When ZrPd$_4$Zn$_5$ (space group P4/mmm, #123) is calculated with r²SCAN, the plasma frequency is 4.93 eV, the rms Fermi velocity is 6.05 ×10⁵ m/s, the resistivity times mean free path is 12.8 ×10⁻¹⁶ Ω m², the lowest plasma frequency is 3.35 eV, the highest plasma frequency is 5.55 eV and the resistivity times mean free path along best axis is 10.0 ×10⁻¹⁶ Ω m².
When La3Pt2Cu2Ge4 (space group Immm) is calculated with r²SCAN, the field gradient Vzz (Cu) is 4.89 ×10²¹ V/m², the field gradient's asymmetry (Cu) is 0.50, the quadrupole coupling size (Cu) is 26.0 MHz and the highest NQR line (Cu) is 13.5 MHz.
When Rb$_2$LiAlBi$_2$ (space group Ibam, #72) is calculated with r²SCAN+rVV10, the mean Bader charge (Rb) is 0.71 e, the mean Bader charge (Li) is 0.87 e, the mean Bader charge (Al) is 1.34 e and the mean Bader charge (Bi) is -1.82 e.
When KCuPuS$_3$ (space group Cmcm, #63) is calculated with r²SCAN, the magnetic moment is 0.67 μB per atom.
When NaSb3O4Cl2 (space group Amm2) is calculated with r²SCAN, the hole mass (along b) is 0.72 m_e, the hole mass (along a) is 1.3 m_e and the hole mass (along c) is 3.1 m_e.
When BaSe$_2$F$_{10}$ (space group C2/c, #15) is calculated with r²SCAN+rVV10, the hole mass (at 24° from the normal to the ab plane) is 1.5 m_e, the hole mass (along b) is 15 m_e and the hole mass (along [10−1]) is 24 m_e.
When Zr$_2$Ti$_2$C$_3$ (space group C2/m, #12) is calculated with r²SCAN, the mean interband ε2 from 800 to 2500 nm is 19.
We ran r²SCAN+U on AgCoF3 (space group P-1) and found that its mean spins with what they induce (Co) is 3 μB.
When SrCaAuSn (space group F$\bar{4}$3m, #216) is calculated with r²SCAN, the reflectance (450 nm) is 53 %, the reflectance (550 nm) is 49 %, the reflectance (633 nm) is 51 % and the reflectance (650 nm) is 53 %.
When SrCeAs$_2$ (space group P6$_3$/mmc, #194) is calculated with r²SCAN+rVV10, the computed band gap is 0.68 eV.
We ran r²SCAN shifted to the HSE06 gap on Mg$_2$CdZnS$_4$ (space group I$\bar{4}$2m, #121) and found that its onset of direct absorption at 1 per μm is 3.49 eV, its computed onset above band gap is 0.03 eV, its onset of direct absorption at 10 per μm is 4.49 eV, its direct absorption at 589 nm is 0.00 per μm and its efficiency of an ideal solar cell 0.5 μm thick by direct absorption is 1.3 %.
We ran r²SCAN on HfH2S (space group R3m) and found that its quadrupole coupling size (S) is 5.06 MHz and its highest NQR line (S) is 2.53 MHz.